Computed values

We ran PET-OMAD-S (machine-learned potential) on GePbSi14 in P-42m and found that its lowest optical phonon at the zone centre (negative if imaginary) is 58.23 cm⁻¹. When LiNaNb2O6 in R3 (at 2 GPa) is calculated with GGA-PBEsol, the lowest optical phonon at the zone centre (negative if imaginary) is 128.1 cm⁻¹, the mean electronic relative permittivity is 5.424, the long-wavelength refractive index (mean over directions) is 2.329 and the birefringence (extraordinary less ordinary index) is -0.048. We ran GGA-PBEsol on O4SiTi in F-43m and found that its lowest optical phonon at the zone centre (negative if imaginary) is 17.31 cm⁻¹, its mean electronic relative permittivity is 2.597, its long-wavelength refractive index (mean over directions) is 1.612 and its birefringence (extraordinary less ordinary index) is 0.000. When BaSi2 in P6/mmm is calculated with SevenNet-0 (machine-learned potential), the lowest optical phonon at the zone centre (negative if imaginary) is -31.86 cm⁻¹. When hcp Ti ((0001)-plane biaxial strain: +0.5%) is calculated with GGA-PBE, the lowest optical phonon at the zone centre (negative if imaginary) is 134.1 cm⁻¹. We ran SevenNet-0 (machine-learned potential) on O6Pb2TiZr in Amm2 and found that its lowest optical phonon at the zone centre (negative if imaginary) is 23.29 cm⁻¹. When InPbTe2 in P4/mmm is calculated with MACE-MPA-0 (machine-learned potential), the lowest optical phonon at the zone centre (negative if imaginary) is 23.39 cm⁻¹. We ran MACE-MPA-0+D3(BJ) (machine-learned potential) on GaAl2As2Sb in Imm2 and found that its lowest optical phonon at the zone centre (negative if imaginary) is 72.82 cm⁻¹. We ran GGA-PBEsol on marcasite-type RuSb2 and found that its lowest optical phonon at the zone centre (negative if imaginary) is 88.14 cm⁻¹. We ran GGA-PBEsol on CoCu3 in Pmm2 and found that its lowest optical phonon at the zone centre (negative if imaginary) is 108.0 cm⁻¹. When As2Cd2Sr in P-3m1 ((0001)-plane biaxial strain: +2.4%) is calculated with GGA-PBEsol, the lowest optical phonon at the zone centre (negative if imaginary) is 57.57 cm⁻¹. We ran GFN1-xTB (tight binding) on SnSi3 in P3m1 and found that its lowest optical phonon at the zone centre (negative if imaginary) is 55.67 cm⁻¹. We ran Tersoff (force field) on 2H-Si and found that its lowest optical phonon at the zone centre (negative if imaginary) is 155.7 cm⁻¹. When a sheet of MoSeTe is calculated with GGA-PBEsol, the lowest optical phonon at the zone centre (negative if imaginary) is 137.5 cm⁻¹. When cubic BaO3Ti in Pm-3m (uniaxial strain ε = +0.5% along [110]) is calculated with PET-MAD-S 1.6 (machine-learned potential), the lowest optical phonon at the zone centre (negative if imaginary) is -223.1 cm⁻¹. We ran rigid-ion Morse (force field) on Al2O3 in R3m and found that its lowest optical phonon at the zone centre (negative if imaginary) is 200.0 cm⁻¹. We ran MACE-MPA-0 (machine-learned potential) on NiPRe in F-43m and found that its lowest optical phonon at the zone centre (negative if imaginary) is 43.71 cm⁻¹. We ran SevenNet-0 (machine-learned potential) on HfO6Pb2Ti in Pmm2 and found that its lowest optical phonon at the zone centre (negative if imaginary) is -41.20 cm⁻¹. When MgO3Si in R32 is calculated with r²SCAN, the lowest optical phonon at the zone centre (negative if imaginary) is 235.8 cm⁻¹. We ran GGA-PBE on GeSi6Sn in R3m (+3.6% (0001) biaxial strain, out-of-plane dimension fixed) and found that its lowest optical phonon at the zone centre (negative if imaginary) is 97.15 cm⁻¹. We ran GGA-PBE on PtSiTi in F-43m (uniaxial strain ε = -0.5% along [001]) and found that its lowest optical phonon at the zone centre (negative if imaginary) is 247.9 cm⁻¹, its mean electronic relative permittivity is 18.26 and its long-wavelength refractive index (mean over directions) is 4.273. We ran GGA-PBEsol on Hf2KLaO6 in P4/mmm (at 3 GPa) and found that its lowest optical phonon at the zone centre (negative if imaginary) is -46.49 cm⁻¹. When CuPt-ordered AlAs2Ga (uniaxial strain ε = +1.5% along [0001]) is calculated with LDA, the lowest optical phonon at the zone centre (negative if imaginary) is 66.50 cm⁻¹. We ran LDA on Be12Pt in I4/mmm (uniaxial strain ε = +2.25% along [001]) (remark: doubtful) and found that its lowest optical phonon at the zone centre (negative if imaginary) is 126.8 cm⁻¹.